amorphous InGaZnO4 (a-InGaZnO4), O atom (of a hydroxyl; neighbours Zn at 2.03 Å (which has 4 O), Zn at 2.07 Å (5 O), In at 2.35 Å (6 O); H at 0.970 Å; 0.97 Å from the defect) at interstitial H (charge +1; as a hydroxyl; nearest metals In at 2.5 Å, Zn at 2.5 Å, Zn at 2.5 Å, Ga at 2.8 Å and Zn at 3.1 Å) | DFT (r2SCAN) (remark: not checked against measurements; a learned potential made the glass; without the cell's charged background, about 0.2 eV higher per unit of positive charge; with the core hole its sign may differ) | initial-state O 1s binding-energy shift (relative to its element's mean in the defect-free film) 1.44 eV | initial-state O 1s binding-energy shift (relative to the same atom without the defect) 2.00 eV
amorphous oxide of Ga and Zn in the atomic ratio 1:5, O atom (bonded to 4 Zn; 3.01 Å from the defect) at an O vacancy holding one H (charge +1; as H on metal; the missing O was bonded to 4 Zn; nearest metals Zn at 1.8 Å, Zn at 1.9 Å, Zn at 2.6 Å, Zn at 2.7 Å and Zn at 3.1 Å) | DFT (r2SCAN) (remark: not checked against measurements; a learned potential made the glass; without the cell's charged background, about 0.2 eV higher per unit of positive charge; with the core hole its sign may differ) | initial-state O 1s binding-energy shift (relative to its element's mean in the defect-free film) 0.13 eV | initial-state O 1s binding-energy shift (relative to the same atom without the defect) 0.10 eV
amorphous In-Ga-Zn-O (In:Ga:Zn = 1:4:1), O atom (bonded to 2 Ga and 1 Zn; to 3 Ga without the defect; 4.00 Å from the defect) at an O vacancy (charge 0; the missing O was bonded to 1 In, 1 Ga and 1 Zn; nearest metals In at 2.3 Å, Zn at 2.3 Å, Ga at 2.6 Å, Ga at 2.6 Å and Zn at 3.2 Å) | DFT (r2SCAN) (remark: not checked against measurements; a learned potential made the glass; it may ionize in a larger cell; includes a lasting rearrangement of the glass; with the core hole its sign may differ) | initial-state O 1s binding-energy shift (relative to its element's mean in the defect-free film) -0.07 eV | initial-state O 1s binding-energy shift (relative to the same atom without the defect) -0.14 eV
amorphous In-Ga-Zn-O (In:Ga:Zn = 1:1:2), O atom (bonded to 1 In and 2 Ga; 3.57 Å from the defect) at an O vacancy with one H 2.4 Å away (charge -1; as H on metal; the missing O was bonded to 1 In, 1 Ga and 2 Zn; the metals nearest to the vacant site are Zn at 1.5 Å, Zn at 1.6 Å, In at 2.0 Å, Ga at 3.0 Å and Ga at 3.6 Å) | DFT (r2SCAN) (remark: not checked against measurements; a learned potential made the glass; it may ionize in a larger cell; metals trap two of the electrons, and in HSE06 such forms are almost never as stable as charge +1; includes a lasting rearrangement of the glass; without the cell's charged background, about 0.2 eV higher per unit of positive charge; with the core hole its sign may differ) | initial-state O 1s binding-energy shift (relative to its element's mean in the defect-free film) -0.18 eV | initial-state O 1s binding-energy shift (relative to the same atom without the defect) 0.23 eV
amorphous In-Ga-Zn oxide (In:Ga:Zn = 1:2:1), O atom (of a hydroxyl; neighbours Ga at 1.93 Å (which has 4 O), Zn at 1.98 Å (4 O), In at 2.43 Å (6 O); H at 0.985 Å; 0.99 Å from the defect) at an O vacancy holding two H (charge +2; as one H on metal and a hydroxyl; the missing O was bonded to 2 Ga and 1 Zn; nearest metals Ga at 1.6 Å, Zn at 2.7 Å, Ga at 2.8 Å, Ga at 2.8 Å and Ga at 3.1 Å) | DFT (r2SCAN) (remark: not checked against measurements; a learned potential made the glass; without the cell's charged background, about 0.2 eV higher per unit of positive charge; with the core hole its sign may differ) | initial-state O 1s binding-energy shift (relative to its element's mean in the defect-free film) 1.32 eV | initial-state O 1s binding-energy shift (relative to the same atom without the defect) 2.01 eV
amorphous oxide of In and Zn in the atomic ratio 1:5, O atom (neighbours Zn at 1.94 Å (which has 4 O), Zn at 1.96 Å (4 O), Zn at 1.96 Å (4 O), Zn at 2.03 Å (5 O)), defect-free quenched configuration #5 | DFT (r2SCAN) (remark: not checked against measurements; a learned potential made the glass) | initial-state O 1s binding-energy shift (relative to its element's mean in the defect-free film) 0.12 eV
amorphous oxide of In and Ga in the atomic ratio 3:1, O atom (bonded to 2 In and 1 Ga; 3.40 Å from the defect) at an O vacancy (charge +2; the missing O was bonded to 2 In and 1 Ga; nearest metals Ga at 2.0 Å, In at 2.5 Å, In at 3.0 Å, In at 3.2 Å and Ga at 3.4 Å) | DFT (r2SCAN) (remark: not checked against measurements; a learned potential made the glass; includes a lasting rearrangement of the glass; without the cell's charged background, about 0.2 eV higher per unit of positive charge; with the core hole its sign may differ) | initial-state O 1s binding-energy shift (relative to its element's mean in the defect-free film) 0.12 eV | initial-state O 1s binding-energy shift (relative to the same atom without the defect) 0.13 eV
amorphous In-Ga-Zn-O (In:Ga:Zn = 3:1:2), O atom (bonded to 2 In, 1 Ga and 1 Zn; 2.75 Å from the defect) at interstitial H (charge -1; as H on metal; nearest metals In at 1.8 Å, Zn at 2.0 Å, Ga at 2.7 Å, In at 2.8 Å and Zn at 2.9 Å) | DFT (r2SCAN) (remark: not checked against measurements; a learned potential made the glass; usually not the lowest form at this charge; includes a lasting rearrangement of the glass; without the cell's charged background, about 0.2 eV higher per unit of positive charge; with the core hole its sign may differ) | initial-state O 1s binding-energy shift (relative to its element's mean in the defect-free film) -0.27 eV | initial-state O 1s binding-energy shift (relative to the same atom without the defect) -0.09 eV
amorphous oxide of In and Zn in the atomic ratio 1:3, O atom (bonded to 1 In and 3 Zn; 3.83 Å from the defect) at interstitial H (charge -1; as H on metal; nearest metals Zn at 1.6 Å, Zn at 1.7 Å, Zn at 2.8 Å, Zn at 3.1 Å and Zn at 3.2 Å) | DFT (r2SCAN) (remark: not checked against measurements; a learned potential made the glass; usually not the lowest form at this charge; includes a lasting rearrangement of the glass; without the cell's charged background, about 0.2 eV higher per unit of positive charge; with the core hole its sign may differ) | initial-state O 1s binding-energy shift (relative to its element's mean in the defect-free film) 0.52 eV | initial-state O 1s binding-energy shift (relative to the same atom without the defect) 0.10 eV
amorphous oxide of Ga and Zn in the atomic ratio 1:2, O atom (bonded to 2 Ga and 1 Zn; 2.92 Å from the defect) at interstitial H (charge -1; as H on metal; nearest metals Zn at 1.6 Å, Zn at 1.7 Å, Ga at 2.5 Å, Zn at 2.9 Å and Zn at 2.9 Å) | DFT (r2SCAN) (remark: not checked against measurements; a learned potential made the glass; usually not the lowest form at this charge; includes a lasting rearrangement of the glass; without the cell's charged background, about 0.2 eV higher per unit of positive charge; with the core hole its sign may differ) | initial-state O 1s binding-energy shift (relative to its element's mean in the defect-free film) 0.12 eV | initial-state O 1s binding-energy shift (relative to the same atom without the defect) 0.18 eV
amorphous oxide of In and Ga in the atomic ratio 1:5, O atom (bonded to 3 Ga; 3.31 Å from the defect) at an O vacancy (charge +2; the missing O was bonded to 3 Ga; nearest metals Ga at 2.2 Å, Ga at 2.6 Å, Ga at 2.9 Å, Ga at 3.1 Å and Ga at 3.1 Å) | DFT (r2SCAN) (remark: not checked against measurements; a learned potential made the glass; without the cell's charged background, about 0.2 eV higher per unit of positive charge; with the core hole its sign may differ) | initial-state O 1s binding-energy shift (relative to its element's mean in the defect-free film) 0.96 eV | initial-state O 1s binding-energy shift (relative to the same atom without the defect) 0.03 eV
amorphous oxide of Ga and Zn in the atomic ratio 5:1, O atom (bonded to 2 Ga and 1 Zn; 2.76 Å from the defect) at an O vacancy (charge +2; the missing O was bonded to 3 Ga and 1 Zn; nearest metals Zn at 2.3 Å, Ga at 2.4 Å, Ga at 2.5 Å, Ga at 2.6 Å and Ga at 3.2 Å) | DFT (r2SCAN) (remark: not checked against measurements; a learned potential made the glass; includes a lasting rearrangement of the glass; without the cell's charged background, about 0.2 eV higher per unit of positive charge; with the core hole its sign may differ) | initial-state O 1s binding-energy shift (relative to its element's mean in the defect-free film) -0.02 eV | initial-state O 1s binding-energy shift (relative to the same atom without the defect) 0.17 eV
amorphous oxide of In and Ga in the atomic ratio 2:1, O atom (bonded to 2 In and 1 Ga; 2.43 Å from the defect) at an O vacancy (charge +2; the missing O was bonded to 4 In; nearest metals In at 1.8 Å, In at 2.3 Å, In at 2.5 Å, In at 2.8 Å and Ga at 3.5 Å) | DFT (r2SCAN) (remark: not checked against measurements; a learned potential made the glass; includes a lasting rearrangement of the glass; without the cell's charged background, about 0.2 eV higher per unit of positive charge; with the core hole its sign may differ) | initial-state O 1s binding-energy shift (relative to its element's mean in the defect-free film) -0.33 eV | initial-state O 1s binding-energy shift (relative to the same atom without the defect) 0.32 eV
amorphous In-Ga-Zn-O (In:Ga:Zn = 2:1:2), O atom (bonded to 3 In and 1 Zn; 2.97 Å from the defect) at interstitial H (charge +1; as a hydroxyl; nearest metals Zn at 2.4 Å, Zn at 2.4 Å, In at 2.5 Å, In at 2.6 Å and Ga at 2.7 Å) | DFT (r2SCAN) (remark: not checked against measurements; a learned potential made the glass; without the cell's charged background, about 0.2 eV higher per unit of positive charge; with the core hole its sign may differ) | initial-state O 1s binding-energy shift (relative to its element's mean in the defect-free film) 0.31 eV | initial-state O 1s binding-energy shift (relative to the same atom without the defect) 0.27 eV
amorphous In2O3 (a-In2O3), O atom (bonded to 4 In; 3.10 Å from the defect) at an O vacancy holding two H (charge +2; as one H on metal and a hydroxyl; the missing O was bonded to 4 In; nearest metals In at 2.1 Å, In at 2.1 Å, In at 2.4 Å, In at 2.6 Å and In at 3.5 Å) | DFT (r2SCAN) (remark: not checked against measurements; a learned potential made the glass; without the cell's charged background, about 0.2 eV higher per unit of positive charge; with the core hole its sign may differ) | initial-state O 1s binding-energy shift (relative to its element's mean in the defect-free film) 1.15 eV | initial-state O 1s binding-energy shift (relative to the same atom without the defect) 0.33 eV
amorphous In-Ga oxide (In:Ga = 1:1), O atom (bonded to 1 In and 2 Ga; 2.79 Å from the defect) at interstitial H (charge +1; as a hydroxyl; nearest metals Ga at 2.4 Å, Ga at 2.4 Å, In at 2.8 Å, In at 2.9 Å and Ga at 3.0 Å) | DFT (r2SCAN) (remark: not checked against measurements; a learned potential made the glass; includes a lasting rearrangement of the glass; without the cell's charged background, about 0.2 eV higher per unit of positive charge; with the core hole its sign may differ) | initial-state O 1s binding-energy shift (relative to its element's mean in the defect-free film) -0.20 eV | initial-state O 1s binding-energy shift (relative to the same atom without the defect) 0.00 eV
amorphous In-Ga-Zn-O (In:Ga:Zn = 3:1:1), O atom (bonded to 3 In; 3.09 Å from the defect) at an O vacancy (charge +2; the missing O was bonded to 1 In and 2 Ga; nearest metals Ga at 2.1 Å, Ga at 2.2 Å, In at 2.8 Å, In at 3.4 Å and In at 3.5 Å) | DFT (r2SCAN) (remark: not checked against measurements; a learned potential made the glass; without the cell's charged background, about 0.2 eV higher per unit of positive charge; with the core hole its sign may differ) | initial-state O 1s binding-energy shift (relative to its element's mean in the defect-free film) -0.51 eV | initial-state O 1s binding-energy shift (relative to the same atom without the defect) 0.16 eV
amorphous In-Ga-Zn-O (In:Ga:Zn = 2:3:1), O atom (bonded to 1 Ga and 2 Zn; 2.52 Å from the defect) at interstitial H (charge -1; as a hydroxyl; nearest metals Zn at 2.3 Å, Zn at 2.4 Å, Ga at 2.5 Å, Ga at 2.6 Å and Zn at 2.7 Å) | DFT (r2SCAN) (remark: not checked against measurements; a learned potential made the glass; metals trap two of the electrons, and in HSE06 such forms are almost never as stable as charge +1; without the cell's charged background, about 0.2 eV higher per unit of positive charge; with the core hole its sign may differ) | initial-state O 1s binding-energy shift (relative to its element's mean in the defect-free film) -0.22 eV | initial-state O 1s binding-energy shift (relative to the same atom without the defect) -0.13 eV
amorphous Ga2O3, O atom (bonded to 3 Ga; 3.51 Å from the defect) at an O vacancy holding one H (charge -1; as H on metal; the missing O was bonded to 3 Ga; nearest metals Ga at 1.4 Å, Ga at 1.5 Å, Ga at 2.6 Å, Ga at 2.8 Å and Ga at 3.4 Å) | DFT (r2SCAN) (remark: not checked against measurements; a learned potential made the glass; the structure isn't a minimum in HSE06; metals trap two of the electrons; without the cell's charged background, about 0.2 eV higher per unit of positive charge; with the core hole its sign may differ) | initial-state O 1s binding-energy shift (relative to its element's mean in the defect-free film) -0.36 eV | initial-state O 1s binding-energy shift (relative to the same atom without the defect) -0.51 eV
amorphous In-Ga-Zn-O (In:Ga:Zn = 2:1:3), O atom (neighbours Zn at 1.96 Å (which has 4 O), Ga at 1.99 Å (5 O), Zn at 2.03 Å (4 O), Zn at 2.06 Å (4 O); 3.7 Å from the defect) at interstitial H (charge -1; as H on metal; nearest metals Zn at 1.7 Å, Zn at 1.7 Å, Zn at 2.6 Å, Zn at 2.7 Å and Zn at 3.0 Å) | DFT (r2SCAN) (remark: not checked against measurements; a learned potential made the glass; usually not the lowest form at this charge; includes a lasting rearrangement of the glass; without the cell's charged background, about 0.2 eV higher per unit of positive charge; with the core hole its sign may differ) | initial-state O 1s binding-energy shift (relative to its element's mean in the defect-free film) -0.08 eV | initial-state O 1s binding-energy shift (relative to the same atom without the defect) -0.71 eV
amorphous oxide of In and Zn in the atomic ratio 5:1, O atom (bonded to 4 In; 3.08 Å from the defect) at interstitial H (charge +1; as a hydroxyl; nearest metals In at 2.5 Å, In at 2.6 Å, In at 2.7 Å, In at 2.8 Å and Zn at 2.9 Å) | DFT (r2SCAN) (remark: not checked against measurements; a learned potential made the glass; without the cell's charged background, about 0.2 eV higher per unit of positive charge; with the core hole its sign may differ) | initial-state O 1s binding-energy shift (relative to its element's mean in the defect-free film) 0.21 eV | initial-state O 1s binding-energy shift (relative to the same atom without the defect) 0.31 eV
amorphous oxide of In and Zn in the atomic ratio 1:1, O atom (bonded to 2 In and 2 Zn; 2.61 Å from the defect) at an O vacancy holding two H (charge 0; as two H on metals; the missing O was bonded to 3 In and 1 Zn; nearest metals Zn at 1.9 Å, In at 2.1 Å, In at 2.2 Å, In at 2.8 Å and In at 3.0 Å) | DFT (r2SCAN) (remark: not checked against measurements; a learned potential made the glass; with the core hole its sign may differ) | initial-state O 1s binding-energy shift (relative to its element's mean in the defect-free film) -0.01 eV | initial-state O 1s binding-energy shift (relative to the same atom without the defect) -0.10 eV
amorphous oxide of In and Zn in the atomic ratio 1:2, O atom (neighbours Zn at 1.97 Å (which has 4 O), Zn at 2.08 Å (5 O), In at 2.17 Å (6 O), Zn at 2.37 Å (4 O); 2.57 Å from the defect) at interstitial H (charge -1; as H on metal; nearest metals Zn at 1.6 Å, In at 1.8 Å, Zn at 2.3 Å, Zn at 3.3 Å and In at 3.4 Å) | DFT (r2SCAN) (remark: not checked against measurements; a learned potential made the glass; usually not the lowest form at this charge; without the cell's charged background, about 0.2 eV higher per unit of positive charge; with the core hole its sign may differ) | initial-state O 1s binding-energy shift (relative to its element's mean in the defect-free film) -0.52 eV | initial-state O 1s binding-energy shift (relative to the same atom without the defect) -0.63 eV
amorphous In-Ga-Zn-O (In:Ga:Zn = 1:3:6), O atom (bonded to 1 In, 1 Ga and 1 Zn; 2.86 Å from the defect) at an O vacancy holding one H (charge -1; as H on metal; the missing O was bonded to 4 Zn; nearest metals Zn at 1.6 Å, Zn at 1.8 Å, Zn at 1.8 Å, Zn at 2.3 Å and Zn at 3.1 Å) | DFT (r2SCAN) (remark: not checked against measurements; a learned potential made the glass; metals trap two of the electrons, and in HSE06 such forms are almost never as stable as charge +1; without the cell's charged background, about 0.2 eV higher per unit of positive charge; with the core hole its sign may differ) | initial-state O 1s binding-energy shift (relative to its element's mean in the defect-free film) 0.02 eV | initial-state O 1s binding-energy shift (relative to the same atom without the defect) -0.13 eV
amorphous In-Ga-Zn oxide (In:Ga:Zn = 4:1:1), O atom (bonded to 2 In and 1 Zn; 2.95 Å from the defect) at an O vacancy with one H 4.0 Å away (charge -1; as H on metal; the missing O was bonded to 4 In; the metals nearest to the vacant site are In at 1.7 Å, In at 1.9 Å, In at 2.0 Å, Zn at 3.7 Å and Ga at 3.8 Å) | DFT (r2SCAN) (remark: not checked against measurements; a learned potential made the glass; metals trap two of the electrons, and in HSE06 such forms are almost never as stable as charge +1; without the cell's charged background, about 0.2 eV higher per unit of positive charge; with the core hole its sign may differ) | initial-state O 1s binding-energy shift (relative to its element's mean in the defect-free film) -0.28 eV | initial-state O 1s binding-energy shift (relative to the same atom without the defect) 0.04 eV
amorphous oxide of Ga and Zn in the atomic ratio 2:1, O atom (bonded to 2 Ga and 1 Zn; 2.93 Å from the defect) at an O vacancy holding one H (charge -1; as H on metal; the missing O was bonded to 2 Ga and 2 Zn; nearest metals Ga at 1.6 Å, Ga at 2.1 Å, Zn at 2.4 Å, Zn at 3.3 Å and Zn at 3.4 Å) | DFT (r2SCAN) (remark: not checked against measurements; a learned potential made the glass; metals trap two of the electrons; includes a lasting rearrangement of the glass; without the cell's charged background, about 0.2 eV higher per unit of positive charge; with the core hole its sign may differ) | initial-state O 1s binding-energy shift (relative to its element's mean in the defect-free film) -0.04 eV | initial-state O 1s binding-energy shift (relative to the same atom without the defect) -0.03 eV
amorphous In-Ga-Zn oxide (In:Ga:Zn = 1:3:2), O atom (bonded to 3 Ga; 3.76 Å from the defect) at interstitial H (charge +1; as a hydroxyl; nearest metals Ga at 2.4 Å, Zn at 2.6 Å, Ga at 2.7 Å, Ga at 2.9 Å and Zn at 3.0 Å) | DFT (r2SCAN) (remark: not checked against measurements; a learned potential made the glass; without the cell's charged background, about 0.2 eV higher per unit of positive charge; with the core hole its sign may differ) | initial-state O 1s binding-energy shift (relative to its element's mean in the defect-free film) 0.32 eV | initial-state O 1s binding-energy shift (relative to the same atom without the defect) 0.21 eV
amorphous oxide of Ga and Zn in the atomic ratio 1:1, O atom (bonded to 3 Ga and 1 Zn; to 3 Ga without the defect; 3.27 Å from the defect) at interstitial H (charge +1; as a hydroxyl; nearest metals Zn at 2.5 Å, Ga at 2.5 Å, Zn at 2.5 Å, Zn at 2.6 Å and Ga at 2.8 Å) | DFT (r2SCAN) (remark: not checked against measurements; a learned potential made the glass; includes a lasting rearrangement of the glass; without the cell's charged background, about 0.2 eV higher per unit of positive charge; with the core hole its sign may differ) | initial-state O 1s binding-energy shift (relative to its element's mean in the defect-free film) 0.82 eV | initial-state O 1s binding-energy shift (relative to the same atom without the defect) 0.53 eV
amorphous In-Ga-Zn-O (In:Ga:Zn = 1:1:4), O atom (bonded to 1 In, 1 Ga and 1 Zn; 3.84 Å from the defect) at an O vacancy with one H 2.1 Å away (charge -1; as H on metal; the missing O was bonded to 1 Ga and 2 Zn; the metals nearest to the vacant site are Ga at 1.5 Å, Zn at 1.6 Å, Zn at 1.9 Å, Ga at 3.3 Å and Zn at 3.4 Å) | DFT (r2SCAN) (remark: not checked against measurements; a learned potential made the glass; it may ionize in a larger cell; metals trap two of the electrons, and in HSE06 such forms are almost never as stable as charge +1; without the cell's charged background, about 0.2 eV higher per unit of positive charge; with the core hole its sign may differ) | initial-state O 1s binding-energy shift (relative to its element's mean in the defect-free film) -0.27 eV | initial-state O 1s binding-energy shift (relative to the same atom without the defect) -0.06 eV
amorphous In-Ga oxide (In:Ga = 1:2), O atom (bonded to 2 In and 2 Ga; to 1 In and 2 Ga without the defect; 3.33 Å from the defect) at an O vacancy holding two H (charge +2; as one H on metal and a hydroxyl; the missing O was bonded to 2 In and 1 Ga; nearest metals Ga at 1.9 Å, In at 2.3 Å, In at 2.4 Å, In at 3.4 Å and Ga at 3.5 Å) | DFT (r2SCAN) (remark: not checked against measurements; a learned potential made the glass; includes a lasting rearrangement of the glass; without the cell's charged background, about 0.2 eV higher per unit of positive charge; with the core hole its sign may differ) | initial-state O 1s binding-energy shift (relative to its element's mean in the defect-free film) 0.72 eV | initial-state O 1s binding-energy shift (relative to the same atom without the defect) 0.28 eV
amorphous In-Ga-Zn-O (In:Ga:Zn = 5:1:6), O atom (bonded to 3 In; 2.98 Å from the defect) at an O vacancy holding one H (charge -1; as H on metal; the missing O was bonded to 2 In and 2 Zn; nearest metals Zn at 2.0 Å, In at 2.0 Å, Zn at 2.2 Å, In at 2.4 Å and Zn at 3.1 Å) | DFT (r2SCAN) (remark: not checked against measurements; a learned potential made the glass; it may ionize in a larger cell; metals trap two of the electrons, and in HSE06 such forms are almost never as stable as charge +1; without the cell's charged background, about 0.2 eV higher per unit of positive charge; with the core hole its sign may differ) | initial-state O 1s binding-energy shift (relative to its element's mean in the defect-free film) -0.10 eV | initial-state O 1s binding-energy shift (relative to the same atom without the defect) 0.17 eV
amorphous In-Ga-Zn-O (In:Ga:Zn = 10:1:1), O atom (bonded to 2 In and 1 Zn; 3.39 Å from the defect) at an O vacancy (charge 0; the missing O was bonded to 2 In, 1 Ga and 1 Zn; nearest metals In at 1.4 Å, Ga at 1.7 Å, In at 2.5 Å, Zn at 2.6 Å and In at 3.5 Å) | DFT (r2SCAN) (remark: not checked against measurements; a learned potential made the glass; with the core hole its sign may differ) | initial-state O 1s binding-energy shift (relative to its element's mean in the defect-free film) -0.38 eV | initial-state O 1s binding-energy shift (relative to the same atom without the defect) 0.11 eV